Computed values

RuVO4 (Pc) by r²SCAN => ρ_calc 5.95 g/cc, cohesive energy of the solid 5.65 eV/atom, electronic density of states at the Fermi level N(EF) 0.126 per eV per atom
Sr3Mg3Pt5TiO18 (C2) by r²SCAN => ρ_calc 6.53 g/cc, E_hull (compound itself excluded from the hull) 17 meV per atom, cohesive energy of the solid 5.08 eV/atom
thorium germanide Th₃Ge₂ (P4/mbm) by r²SCAN => ρ_calc 10.50 g/cc, E_hull (compound itself excluded from the hull) -4 meV per atom, cohesive energy of the solid 5.87 eV/atom, electronic density of states at the Fermi level N(EF) 0.83 per eV per atom [expt.: density = 10.48 g/cm³ (tetragonal)]
TlAgZn₂As₂Se₆ (I222) by r²SCAN => ρ_calc 5.66 g/cc, E_hull (compound itself excluded from the hull) 4 meV per atom, cohesive energy of the solid 2.83 eV/atom
intermetallic LiTiPdIn (F4̄3m) by r²SCAN => ρ_calc 7.23 g/cc, E_hull (compound itself excluded from the hull) -22 meV per atom, cohesive energy of the solid 3.71 eV/atom
intermetallic Ag₂HgZn₂ (P4/mbm) by r2SCAN+rVV10 => ρ_calc 10.84 g/cc, E_hull (compound itself excluded from the hull) 75 meV per atom, cohesive energy of the solid 2.06 eV/atom, electronic density of states at the Fermi level N(EF) 0.18 per eV per atom
intermetallic BaAu (Cmcm) by r²SCAN => ρ_calc 8.23 g/cc, E_hull (compound itself excluded from the hull) -28 meV per atom, cohesive energy of the solid 3.52 eV/atom, electronic density of states at the Fermi level N(EF) 0.74 per eV per atom
intermetallic Y₃Rh (Pnma) by r²SCAN => ρ_calc 5.63 g/cc, cohesive energy of the solid 4.97 eV/atom, electronic density of states at the Fermi level N(EF) 0.911 per eV per atom
CsFeAlH6 (P312) by r2SCAN+rVV10 => ρ_calc 3.55 g/cc, E_hull (compound itself excluded from the hull) -16 meV per atom, cohesive energy of the solid 2.84 eV/atom
samarium thorium phosphide Sm₃ThP₄ (Cmmm) by r²SCAN => ρ_calc 6.78 g/cc, E_hull (compound itself excluded from the hull) 0 meV per atom, electronic density of states at the Fermi level N(EF) 0.22 per eV per atom
silver bismuth telluride AgBi₄Te₂ (P3̄m1) by r2SCAN+rVV10 => ρ_calc 8.69 g/cc, E_hull (compound itself excluded from the hull) 25 meV per atom, cohesive energy of the solid 2.73 eV/atom, electronic density of states at the Fermi level N(EF) 0.054 per eV per atom
intermetallic LiSr₂AlSn₂ (Ibam) by GGA-PBEsol => ρ_calc 4.51 g/cc, E_hull (compound itself excluded from the hull) -25 meV per atom, electronic density of states at the Fermi level N(EF) 0.20 per eV per atom
yttrium beryllium vanadium oxide YBeVO₄ (Pnma) by r²SCAN => ρ_calc 4.57 g/cc, E_hull (compound itself excluded from the hull) 39 meV per atom, cohesive energy of the solid 6.58 eV/atom
AgZnPSe₄ (I4̄) by r2SCAN+rVV10 => ρ_calc 5.31 g/cc, cohesive energy of the solid 3.07 eV/atom
PrW4Si2 (Cmmm) by r²SCAN => ρ_calc 11.89 g/cc, electronic density of states at the Fermi level N(EF) 0.887 per eV per atom
intermetallic V₄CrRu (Cmmm) by r²SCAN => ρ_calc 7.68 g/cc, E_hull (compound itself excluded from the hull) 18 meV per atom, cohesive energy of the solid 4.98 eV/atom, electronic density of states at the Fermi level N(EF) 0.44 per eV per atom
cadmium tin oxide CdSn₂O₅ (C2/c) by r2SCAN+rVV10 => ρ_calc 6.87 g/cc, E_hull (compound itself excluded from the hull) 90 meV per atom, cohesive energy of the solid 4.53 eV/atom
barium copper oxide BaCu₂O₄ (Pnma) by r2SCAN+U => ρ_calc 4.97 g/cc
Ba₃NTe (P6₃/mmc) by r2SCAN+rVV10 => ρ_calc 5.84 g/cc, E_hull (compound itself excluded from the hull) 73 meV per atom, cohesive energy of the solid 3.96 eV/atom, electronic density of states at the Fermi level N(EF) 0.73 per eV per atom
potassium iridium arsenide KIrAs (P4/nmm) by r²SCAN => ρ_calc 5.91 g/cc, E_hull (compound itself excluded from the hull) 13 meV per atom, cohesive energy of the solid 4.08 eV/atom, electronic density of states at the Fermi level N(EF) 0.51 per eV per atom
cesium potassium antimonide CsKSb (R3̄m) by r2SCAN+rVV10 => ρ_calc 3.61 g/cc, E_hull (compound itself excluded from the hull) 54 meV per atom, cohesive energy of the solid 2.05 eV/atom
Sc9Mo11Ge4Si12 (Pm) by r²SCAN => ρ_calc 6.03 g/cc, E_hull (compound itself excluded from the hull) 47 meV per atom, cohesive energy of the solid 5.40 eV/atom, electronic density of states at the Fermi level N(EF) 0.35 per eV per atom
ordered Hf₀.₅Zr₀.₅Fe₂ (F4̄3m) by r²SCAN => ρ_calc 9.32 g/cc, E_hull (compound itself excluded from the hull) 3 meV per atom, cohesive energy of the solid 5.36 eV/atom, electronic density of states at the Fermi level N(EF) 0.55 per eV per atom
PHF₄ (Pbcm) by r2SCAN+rVV10 => ρ_calc 2.53 g/cc, E_hull (compound itself excluded from the hull) 22 meV per atom, cohesive energy of the solid 3.86 eV/atom